Calculated properties

Compound & Symmetry & Case & Theory & Result \\
\hline
ScZrSi$_2$Bi$_2$ & P4mm & - & optB86b-vdW & density of states N(E) averaged over approximately E$_F$ ± 0.2 eV 0.475 states/eV per atom \\
NiRuSc$_2$ & P4/mmm & - & DFT (PBEsol) & density of states N(E) averaged over approximately E$_F$ ± 0.2 eV 0.413 states/eV per atom \\
BaMgAu2 & R-3m & - & DFT (r2SCAN) & density of states N(E) averaged over approximately E$_F$ ± 0.2 eV 0.483 states/eV per atom; average electron speed at the Fermi level 6.302 10⁵ m/s; direction-averaged Drude plasma frequency 4.882 eV; basal-plane Drude plasma energy ħω_p 5.464 eV; c-axis Drude plasma frequency 3.435 eV; directionally averaged resistivity–mean free path product 15.68 10⁻¹⁶ Ω m² \\
In$_3$AuBa & I4mm & (110) biaxial strain, ε$_∥$ = +2%, ε$_⊥$ = 0 & hybrid DFT (HSE06) & density of states N(E) averaged over approximately E$_F$ ± 0.2 eV 0.365 states/eV per atom; strain energy 7.558 meV/atom; half-trace of the in-plane stress tensor (compression negative) 2.043 GPa \\
MnCuGdGe$_2$ & I$\bar{4}$m2 & - & DFT-LDA & density of states N(E) averaged over approximately E$_F$ ± 0.2 eV 0.604 states/eV per atom; spin polarization near the Fermi level -22.22 %; largest atomic spin magnetic moment 6.955 μ_B \\
SnHgSr & P6$_3$mc & uniaxially strained by +1% along [0001] & DFT (PBEsol) & density of states N(E) averaged over approximately E$_F$ ± 0.2 eV 0.146 states/eV per atom; strain energy 0.361 meV/atom; longitudinal stress in uniaxial tension (+) or compression (−) 0.398 GPa \\
InRhPdZn & F-43m & on the lattice of CdRhPdZn & optB88-vdW & density of states N(E) averaged over approximately E$_F$ ± 0.2 eV 0.503 states/eV per atom; average electron speed at the Fermi level 5.308 10⁵ m/s \\
AlGaYLa & F$\bar{4}$3m & - & DFT (r2SCAN) & density of states N(E) averaged over approximately E$_F$ ± 0.2 eV 0.388 states/eV per atom; average electron speed at the Fermi level 5.419 10⁵ m/s; direction-averaged Drude plasma frequency 3.835 eV; directionally averaged resistivity–mean free path product 22.40 10⁻¹⁶ Ω m² \\
W$_3$Nb & Immm & - & mBEEF & density of states N(E) averaged over approximately E$_F$ ± 0.2 eV 0.377 states/eV per atom; average electron speed at the Fermi level 8.167 10⁵ m/s \\
AlAuLiCa & Cmc2$_1$ & in the CaMgAuAl lattice & optB88-vdW & density of states N(E) averaged over approximately E$_F$ ± 0.2 eV 0.469 states/eV per atom \\
MnCo2Pd & P4mm & - & hybrid DFT (HSE06) & density of states N(E) averaged over approximately E$_F$ ± 0.2 eV 0.290 states/eV per atom; spin polarization near the Fermi level -31.15 %; largest atomic spin magnetic moment 4.084 μ_B \\
Ba3Y & Fm-3m & - & hybrid DFT (HSE06) & density of states N(E) averaged over approximately E$_F$ ± 0.2 eV 1.093 states/eV per atom; average electron speed at the Fermi level 3.122 10⁵ m/s \\
trigonal BaSi$_2$ & P$\bar{3}$m1 & - & hybrid DFT (HSE06) & density of states N(E) averaged over approximately E$_F$ ± 0.2 eV 0.184 states/eV per atom; average electron speed at the Fermi level 6.833 10⁵ m/s \\
Zn$_3$Al & Pm$\bar{3}$m & in the AlPd$_3$ lattice & LDA+SOC & density of states N(E) averaged over approximately E$_F$ ± 0.2 eV 0.294 states/eV per atom; average electron speed at the Fermi level 13.65 10⁵ m/s \\
3R-NbSe2 & R3m & +1% biaxial strain in the (0001) plane, other dimensions held & BEEF-vdW & density of states N(E) averaged over approximately E$_F$ ± 0.2 eV 1.004 states/eV per atom; average electron speed at the Fermi level 2.061 10⁵ m/s; strain energy 2.302 meV/atom; half-trace of the in-plane stress tensor (compression negative) 1.631 GPa \\
Zr$_2$N$_2$Te & P6$_3$/mmc & - & DFT (r2SCAN) & density of states N(E) averaged over approximately E$_F$ ± 0.2 eV 0.091 states/eV per atom \\